DFT results

Crystal & Case & Theory & Remark & Result \\
\hline
atomic H adsorbed on Ru(0001) precovered with 11.8 F per nm² & 1.02 nm² cell & RPBE//rev-vdW-DF2 & the same calculation in rev-vdW-DF2 missed its lab check on clean surfaces & formation energy referenced to gas-phase H2 0.43 eV; weakening of adsorption relative to the clean surface (positive if weaker) 0.90 eV \\
MoCl adsorbed on Mo(321) precovered with 7.2 Cl per nm² & 1.11 nm² cell & optB88-vdW//rev-vdW-DF2 & the same calculation in rev-vdW-DF2 missed its lab check on clean surfaces; the layer rearranges into a higher form than its reference, and a lower one may exist; an adsorbed state may be short-lived & ΔEf (vs. Mo(s), HCl(g), H2(g)) -0.09 eV; weakening of adsorption relative to the clean surface (positive if weaker) 1.79 eV \\
interstitial O in amorphous InGaZnO4 of low density (5.53 g/cm³) & at a site where it rests at charge 0 as a peroxide ion, with O bonded to Zn at 1.89 Å, In at 2.10 Å, and O bonded to Ga at 1.88 Å, Zn at 2.13 Å, Fermi level at the conduction band minimum, against ½O2 & HSE06 & a learned potential made the glass; not checked against measurements, and a related check on crystals missed; one site in one model; includes a lasting rearrangement of the glass & E^f (q = -2) -0.62 eV \\
CH3C(C)OH adsorbed on Rh(211) & - & RPBE//rev-vdW-DF2 & the same calculation in rev-vdW-DF2 missed its lab check & formation energy relative to CH4(g), H2O(g) and H2(g) 3.76 eV \\